DFT results

| compound | symmetry | case | functional | remark | result |
|---|---|---|---|---|---|
| HfPtSSe3 | Pm | - | rVV10 | - | incompressibility 40 GPa |
| Cu2CdVS2Se2 | Fmm2 | at the lattice parameters of Cu2CdSnS2Se2 | DFT (PBEsol) | without LO-TO splitting | highest optical phonon frequency at Γ 362 cm^-1 |
| Zr5TiO3 | P31m | - | EV93 | - | near-Fermi-level density of states (DOS, window half-width ≈ 0.4 eV) 0.377 states/eV per atom |
| Zn2SeTe | R-3m | - | PET-MAD-S 1.6 (machine-learned potential) | - | incompressibility 68 GPa |
| NbNi4 | I4/m | at the lattice parameters of NbPt4 | DFT (r2SCAN) | - | near-Fermi-level density of states (DOS, window half-width ≈ 0.2 eV) 1.631 states/eV per atom |
| BaCu2Al | R-3m | - | hybrid DFT (HSE06) | - | lowest q = 0 optical phonon frequency ν_opt (minus sign if imaginary) 53.40 cm^-1 |
| RhSn2 | I4/mcm | - | PBEsol+DMFT | - | maximum dynamically screened moment of a d shell in the paramagnetic state 0.061 μ_B; maximum instantaneous local moment of a d shell 1.155 μ_B; QP mass enhancement 1.059 |
| Cs2KMoBr3F3 | Fmm2 | - | BEEF-vdW | doubtful | me* 1.20 m_0 |
| Sn2PtS4Se2 | C2/m | - | r2SCAN+D3(BJ) | - | volume per atom 22.8 Å3/atom |
| CuZr2N | R3m | - | DFT (r2SCAN) | - | mass density 6.985 g cm⁻³; average nearest-neighbor distance ⟨dNN⟩ 2.395 Å; lattice constant a 3.252 Å; c-axis length 20.25 Å; mean bond length between the Cu site and its 12 nearest neighbours 3.033 Å |
| AgAlSeTe | I212121 | - | DFT (r2SCAN) | - | volume per atom 27.6 Å3/atom |
| Y3ScPt4 | P4/mmm | - | PET-OMat-S (machine-learned potential) | - | lowest q = 0 optical phonon frequency ν_opt (minus sign if imaginary) 39.75 cm^-1 |